Calculated properties

Al₂MgO₄ spinel, lithium dopant on a magnesium site by DD-RSH-CAM (remark: a lower state may be missing; this method missed its lab check on levels) => zero phonon line (electron capture at charge 0) 6.66 eV, relaxation energy (electron capture at charge 0) 1.86 eV, mean phonon energy (electron capture at charge 0) 77 meV, lower bound on the Huang Rhys factor (electron capture at charge 0) 24.2, classical barrier to nonradiative capture (electron capture at charge 0) 3.08 eV, emission peak if radiative (electron capture at charge 0) 4.79 eV
amorphous InGaZnO₄, O atom (bonded to 1 In and 3 Zn; 4.00 Å from the defect) at an O vacancy holding one H (charge +1; as H on metal; the missing O was bonded to 1 Ga and 2 Zn; nearest metals Ga at 1.7 Å, Zn at 2.2 Å, Zn at 2.3 Å, Ga at 3.2 Å and Ga at 3.4 Å) by HSE06 on r²SCAN geometries (remark: such values missed their lab check; a learned potential made the glass) => quadrupole coupling C_Q of ¹⁷O -2.62 MHz
aqueous conversion of [GaCl3(H2O)] (tetrahedral, singlet) to [GaCl3(H2O)2] (trigonal bipyramidal, singlet), balanced by liquid water by LC-ωPBE-D3(BJ)/SMD//B3LYP-D4 with no outer waters (remark: not checked against measurements) => standard Gibbs energy change at 25 °C 12.3 kJ/mol
Ta vacancy in amorphous Ta₅₀N₃₂O₁₈, mean over sites by r2SCAN (remark: not checked against measurements; a learned potential made the glass; sites were chosen for an easy hop of the host's atom) => formation energy (against bulk Ta) 0.53 eV
reaction of IrH(CO)₄ with HCl to form IrCl(CO)₄ and H₂ in the gas phase by ωB97M-V on a saddle from the learned potential OrbMol-v2 (remark: not checked against measurements; DFT didn't confirm this saddle) => transition-state electronic energy relative to the separated reactants (singlet path) 157.6 kJ/mol
adsorbed NH₂ on clean GaAs(110), coverage 0.74 per nm², intact by ωB97M-V//r²SCAN+rVV10 (remark: the same calculation in r2SCAN+rVV10 missed its lab check) => adsorption energy (negative if bound) -1.84 eV
aqueous-phase scission of the germanium–tin bond in GeF₃-SnH₃ (a molecular model for GeSn) by the HF₂⁻ ion, 3 further explicit waters, etchant at 1 mol/L, associative path by ωB97M-V/C-PCM//B3LYP-D4 (remark: this method missed its lab check) => Gibbs energy of the reactant complex relative to the separated reactants (25 °C) 11.0 kJ/mol, Gibbs energy of the first transition state relative to the separated reactants (Ge-F forms and H transfer, 25 °C) 9.9 kJ/mol, Gibbs energy of the first intermediate relative to the separated reactants (adduct, 25 °C) -4.9 kJ/mol, Gibbs energy of the second transition state relative to the separated reactants (Ge-F forms and H transfer, 25 °C) 10.3 kJ/mol, Gibbs energy of the second intermediate relative to the separated reactants (adduct, 25 °C) 5.2 kJ/mol, Gibbs energy of the third transition state relative to the separated reactants (Ge-Sn breaks, 25 °C) 100.6 kJ/mol
L10 TiAl(111) with one adsorbed O atom per cell, 111 Å² surface cell by r2SCAN => mean Al-O bond length between added atoms and the substrate 1.88 Å, mean Ti-O bond length between added atoms and the substrate 1.92 Å
the aqueous equilibrium [InF3(H2O)4] ⇌ [InF3(OH)(H2O)2]⁻ + H2O + H⁺ by ωB97M-V/SMD//B3LYP-D4 with no outer waters and a literature proton hydration energy (remark: this method missed its lab check; the method's mean absolute error on like measurements is 4.1 log units) => pKa at 25 °C 2.9, standard Gibbs energy of reaction at 25 °C 16.4 kJ/mol
amorphous mixed oxide of indium, gallium and zinc in the atomic proportions 2:1:1, O atom (neighbours Ga at 1.94 Å (which has 5 O), Zn at 2.00 Å (5 O), In at 2.10 Å (5 O)), defect-free, quenched sample 1 by r2SCAN (remark: not checked against measurements; a learned potential made the glass) => initial-state O 1s binding-energy shift (relative to its element's mean in the defect-free film) 0.24 eV
Zn(Me-amd)(C2H5) adsorbed on Ni(111), Me-amd: N,N'-dimethylacetamidinate by detailed balance with unit sticking on rev-vdW-DF2 (remark: this method missed its lab check on binding energies; some starts fell apart, so it may be short-lived) => log10 of the desorption rate constant in s⁻¹ (200 °C) -5.7, log10 of the desorption rate constant in s⁻¹ (300 °C) -1.1, log10 of the desorption rate constant in s⁻¹ (400 °C) 2.1
acid ionization [AsO(OH)₃](aq) ⇌ H⁺(aq) + [AsO₂(OH)₂]⁻(aq) by DLPNO-CCSD(T)/CBS//B3LYP-D4 plus ωB97M-V/SMD solvation with no outer waters and a literature proton hydration energy (remark: the same calculation in ωB97M-V/SMD missed its lab check; the method's mean absolute error on like measurements is 4.4 log units) => pKa at 25 °C 4.9
isolated neutral Si–Fe atom pair, lowest electronic state found by scalar-relativistic r²SCAN => energy of the next electron configuration found above the lowest (1.1 Å apart) 0.43 eV, energy of the next electron configuration found above the lowest (1.2 Å apart) 0.56 eV, energy of the next electron configuration found above the lowest (1.3 Å apart) 0.17 eV, energy of the next electron configuration found above the lowest (1.4 Å apart) 0.69 eV, energy of the next electron configuration found above the lowest (1.5 Å apart) 0.52 eV, energy of the next electron configuration found above the lowest (1.6 Å apart) 0.25 eV
clean (100)-oriented TiN surface, reaction PhNMe2 → C8H10N* + H* (by C-H scission, with the H going to the surface's N; PhNMe2 = N,N-dimethylaniline), 1.16 nm² cell by RPBE//r²SCAN+rVV10 (remark: not checked against measurements) => reaction energy (from the separated reactants to the adsorbed products) 1.93 eV
HfO₂:Ca (3.12 cat%) in the monoclinic P21/c phase with compensating V_O on 1.56% of sites, clamped to the polar phase's (111) plane at -2% biaxial strain, in its own lowest orientation, one quasi-random Hf31CaO63 cell by r²SCAN+rVV10 (remark: the monoclinic phase is strongly distorted) => volume per cation site 34.21 Å³, mean in-plane stress (positive if tensile) -3.4 GPa
amorphous In-Ga-Zn oxide (In:Ga:Zn = 2:1:2), Ga atom (bonded to 5 O at 1.83 to 2.20 Å), defect-free, quenched sample 2 by r2SCAN (remark: such values missed their lab check; a learned potential made the glass) => quadrupole coupling C_Q of ⁷¹Ga -31.1 MHz, field-gradient asymmetry η 0.58
B-doped wurtzite AlN with B on 8.33% of cation sites, (0001) film at +1% biaxial strain, one quasi-random Al44B4N48 cell by r²SCAN+rVV10 => mean Bader charge of Al 2.50 e, mean Bader charge of B 2.18 e, mean Bader charge of N -2.47 e
isolated neutral Be–Al atom pair, lowest electronic state found, head-on collision, by centre-of-mass energy by scalar-relativistic MP2 (remark: not checked against measurements) => distance of closest approach (at 1000 eV) 0.2298 Å, distance of closest approach (at 3000 eV) 0.1223 Å
the reaction CH3CHNCH3* → CH3CNCH3* + H* on Sc/Si-terminated ScSi(010) (axes c < a < b) by harmonic transition-state theory on rev-vdW-DF2 (remark: this method missed its lab check on barriers; the program warned about an electronic state) => log10 of the forward rate constant in s⁻¹ (200 °C) 7.5, log10 of the forward rate constant in s⁻¹ (300 °C) 8.5, log10 of the forward rate constant in s⁻¹ (400 °C) 9.3, log10 of the backward rate constant in s⁻¹ (300 °C, per site at unit coverages) 6.9, log10 of the reaction probability per collision from the gas (300 °C) 0.0
N_O in amorphous In-Zn oxide (In:Zn = 1:2), at an O site originally bonded to Zn at 1.88 Å, Zn at 1.92 Å, Zn at 1.94 Å, Zn at 2.12 Å by HSE06 (remark: a learned potential made the glass; not checked against measurements, and a related check on crystals missed; a single hole may be bound too weakly; one site in one model) => effective correlation energy U 0.29 eV
SiO₂(101) (α-cristobalite) with a surface hydroxyl density of 4.9 nm⁻² in the form of single silanols, etch step (*O)3Si(OH) + HF(g) + H2O(g) → (*O)2SiF(OH) + *OH + H2O(g) (HF breaking the Si-O back bond, with H2O as the proton's relay), 1.63 nm² cell by ωB97M-V//r²SCAN+rVV10 with a CCSD(T) cluster correction (remark: r2SCAN+rVV10 missed its lab check on barriers; a better way to the gas may need less) => overall barrier (largest rise from any state to a later one, desorption included) 1.23 eV
B2 TlLi, r2SCAN structure by HSE06 + Boltzmann transport with a constant mean free path (remark: the same calculation in r2SCAN missed its lab check) => ordinary weak-field Hall coefficient at 295 K (negative if electron-like) -0.106 ×10⁻¹⁰ m³/C
the aqueous cleavage of the Si-N bond of Si(OSiH3)(NH2)2-NHSiH3 (a cluster model of silicon oxynitride) by HF, 3 further explicit waters, etchant at 1 mol/L, associative path by PBE0-D3(BJ)/SMD//B3LYP-D4 (remark: this method missed its lab check; in ωB97M-V/SMD it lies below a neighboring minimum, so is no barrier from that side) => Gibbs energy of the third transition state relative to the separated reactants (H transfer, 25 °C) -27.1 kJ/mol
amorphous In2O3, O atom (bonded to 4 In; 2.53 Å from the defect) at interstitial H (charge -1; as a hydroxyl; nearest metals In at 2.5 Å, In at 2.5 Å, In at 2.6 Å, In at 2.8 Å and In at 2.8 Å) by LAK on r²SCAN geometries (remark: such values missed their lab check; a learned potential made the glass; it may ionize in a larger cell; metals trap two of the electrons, and in HSE06 such forms are almost never as stable as charge +1; includes a lasting rearrangement of the glass) => quadrupole coupling C_Q of ¹⁷O 1.63 MHz
Σ29 (520)[001] symmetric tilt grain boundary in CsCl-type RuAl by LDA + Landauer transport (remark: the same calculation in r2SCAN missed its lab check on pure metals' clean boundaries; a lower structure may exist; its magnetic state is unsure) => specific resistance of one spin channel alone (spin up) 4.23 fΩ m², specific resistance of one spin channel alone (spin down) 4.23 fΩ m²
a-Si₃N₄ (4.3 NH₂/nm², 4.3 NH/nm²) vs. a-SiO₂ (4.1 OH/nm²), initial uptake of (1,3-cyclohexadiene)(p-cymene)ruthenium with no inhibitor, precursor at 10 Pa by transition-state theory on r²SCAN+rVV10 (no better than guessing on published processes) (remark: this method missed its lab check on sticking probabilities; first steps on ideal surfaces, not a film's selectivity; one patch of a glass that a learned potential made; the limits are for a further step that takes 1 s or no time; the slab has a lower form; this approach missed its lab check on selectivity; uptake on Si3N4 may be too low; uptake on SiO2 may be too low) => lower limit of log10 of the uptake rate on Si3N4 over that on SiO2 (150 °C) -16.3, lower limit of log10 of the uptake rate on Si3N4 over that on SiO2 (250 °C) -15.5, lower limit of log10 of the uptake rate on Si3N4 over that on SiO2 (350 °C) -14.9, upper limit of log10 of the uptake rate on Si3N4 over that on SiO2 (150 °C) -5.1, upper limit of log10 of the uptake rate on Si3N4 over that on SiO2 (250 °C) -1.2, upper limit of log10 of the uptake rate on Si3N4 over that on SiO2 (350 °C) 1.5
the gas-phase dissociative ionization e⁻ + SO2Cl → SO2⁺ + Cl + 2 e⁻ by r²SCAN-D4//ωB97X-D3(BJ) (remark: not checked against measurements) => thermochemical threshold energy at 0 K 12.90 eV
AlN, hydrogen–boron defect pair (Hᵢ–B_Al), charge +1, Cs symmetry, local vibrational mode: the highest of 3, mainly a stretch of N-H by RPBE at r²SCAN's lattice => harmonic wavenumber 3462 cm-1
Pca2₁ ZrO₂ with Al on 6.25% and Ta on 6.25% of the cation sites, stress-free, one quasi-random Zr28Al2Ta2O64 cell, uniform polarization reversal through the tetragonal structure by HSE06 on r²SCAN+rVV10 geometries => theoretical band gap (at the transition state) 5.42 eV
In₃S₄ [Fd3̄m, No. 227], r2SCAN structure by r²SCAN + SOC => product ρλ of resistivity and mean free path (constant mean free path) 23.8 ×10⁻¹⁶ Ω m²
fluorite CoSi₂ Σ11 (113)[11̄0] symmetric tilt boundary with P replacing Si, 2.13 solute atoms per nm² by PBEsol + Landauer transport (remark: the same calculation in r2SCAN missed its lab check on pure metals' clean boundaries; may not be converged) => specific resistance added to the clean boundary's 0.34 fΩ m², specific resistance 2.21 fΩ m², mean electron reflection probability 64.2 %, Landauer conductance per area 0.2899 ×10¹⁵ S/m²
Pbca-phase HfO₂:Si (Si on 6.25% of cation sites) containing uncompensated vacancies on 1.56% of O sites, stress-free, one quasi-random Hf30Si2O63 cell by r²SCAN+rVV10 => effective coordination number of Si 3.7, mean bond length of Si 1.770 Å, effective coordination number of Hf 6.7, mean bond length of Hf 2.128 Å, effective coordination number of O 3.2, mean bond length of O 2.095 Å